DFT results

We ran AM05 on Al3As2Sb in I-4m2 (-0.75% uniaxial strain along [001]) and found that its hole mass (harmonic mean over directions) is 0.209 m_e, its energy relative to the unstrained cell is 0.286 meV/atom and its uniaxial stress, positive in tension is -0.468 GPa.